Within r2SCAN+rVV10, AuScTe2 (No. 14) is found to have a hole density of states mass of 0.84 m_e, an effective density of valence states at 300 K of 1.9e+19 per cm³ and a distance to the next valence band of 0.06 eV.

Within r2SCAN, Hf3Zr3CoAl2 (No. 189) is found to have a volume of 19.8 Å³ per atom.

ZnInGaTe2S2 (No. 5) was studied in r2SCAN+rVV10, where its electrons per atom (filled shells, S 3p) equals 4.8 and its band centre from the valence band top (filled shells, S 3p) equals -3.04 eV.

Within HSE06, RbHoTe2 (R-3m) (remark: 4f levels left out) is found to have a computed least direct gap of 2.94 eV, a computed band gap with spin-orbit coupling of 1.65 eV and a computed least direct gap with spin-orbit coupling of 2.58 eV.

Within r2SCAN, Pd2In2Sn (No. 59) is found to have a field gradient Vzz (Sn) of 7.23 ×10²¹ V/m² and a field gradient's asymmetry (Sn) of 0.73.

Within r2SCAN, Y3MgRhIr2Zn2 (Amm2) is found to have a mean Bader charge (Y) of 1.67 e, a mean Bader charge (Mg) of 1.47 e, a mean Bader charge (Rh) of -1.85 e, a mean Bader charge (Ir) of -2.23 e and a mean Bader charge (Zn) of -0.09 e.

Within r2SCAN, BaAg4In2Al (No. 166) is found to have a bulk modulus of 54 GPa.

BaRhZn4 (No. 51) was studied in r2SCAN, where its width of hyperbolic range equals 0.00 eV and its mean interband ε2 from 800 to 2500 nm equals 39.

Within r2SCAN+rVV10, C16H17NO4SZn (P21) is found to have a computed band gap of 2.51 eV.

IrPd2Bi4 (No. 12) was studied in r2SCAN, where its states at Fermi level with spin-orbit coupling equals 0.42 per eV per atom.

Ti8Mo2Os (No. 12) was studied in r2SCAN, where its wavelength (dip in reflectance) equals 560 nm and its reflectance (dip in reflectance) equals 52 %.

Ti4Nb3Bi (No. 123) was studied in r2SCAN, where its computed band gap equals 0.00 eV.

Ni8BP2 (C2/m) was studied in r2SCAN (remark: metallic, and in good metals electrons carry most of the heat), where its bulk over shear modulus equals 4.29, its longitudinal sound speed equals 6.00 km/s, its transverse sound speed equals 2.53 km/s, its mean sound speed equals 2.86 km/s, its Debye temperature equals 394 K and its minimum lattice thermal conductivity equals 1.3 W/(m K).

paralaurionite (lead hydroxychloride) was studied in r2SCAN+rVV10, where its mean Bader basin volume (Pb) equals 22.3 Å³, its mean Bader basin volume (O) equals 14.6 Å³, its mean Bader basin volume (H) equals 2.6 Å³ and its mean Bader basin volume (Cl) equals 29.5 Å³.

Within r2SCAN+U+rVV10 shifted to the HSE06 gap, PaTiBr6 (C2/m) is found to have a refractive index at 589 nm (along b) of 1.95, a refractive index at 589 nm (at 35° from c) of 2.07 and a refractive index at 589 nm (at 54° from a) of 2.15.

Within r2SCAN+rVV10, Sr2Si2Se5 (No. 14) is found to have an energy of formation of -1.35 eV per atom.

EuZr(BO3)2 (No. 148) was studied in r2SCAN with spin–orbit coupling, where its spin magnetisation equals 0.67 T.

RbCdPuBr6 (P-31c) was studied in r2SCAN+U, where its energy above hull equals 23 meV/atom and its density equals 4.34 g/cm³.

Within r2SCAN, HfPS (No. 71) is found to have a mean Bader basin volume (Hf) of 12.2 Å³, a mean Bader basin volume (P) of 20.2 Å³ and a mean Bader basin volume (S) of 20.6 Å³.

Y2Cu7In3 (P2/m) was studied in r2SCAN, where its mean Bader basin volume (Y) equals 16.6 Å³, its mean Bader basin volume (Cu) equals 15.4 Å³ and its mean Bader basin volume (In) equals 21.9 Å³.

Sc4NiRh2Zn (R-3m) was studied in r2SCAN, where its field gradient Vzz (Zn) equals -0.29 ×10²¹ V/m², its field gradient's asymmetry (Zn) equals 0.00, its quadrupole coupling size (Zn) equals 0.859 MHz and its highest NQR line (Zn) equals 0.258 MHz.

Within r2SCAN+rVV10, K2PS5 (No. 2) is found to have a bulk over shear modulus of 1.99, a longitudinal sound speed of 3.75 km/s, a transverse sound speed of 2.06 km/s, a mean sound speed of 2.29 km/s, a Debye temperature of 230 K and a minimum lattice thermal conductivity of 0.50 W/(m K).

Within r2SCAN+rVV10, KCuSbCl6 (P1) is found to have a hole mass (at 14° from c) of 4.7 m_e, a hole mass (at 24° from [111]) of 6.5 m_e and a hole mass (at 21° from [1−11]) of 15 m_e.

Within r2SCAN, Ta2Ru5B2As (No. 127) is found to have a colour CIELAB (L*) of 78, a colour CIELAB (a*) of 0.00, a colour CIELAB (b*) of 0.00 and a colour CIELAB (C*) of 0.00.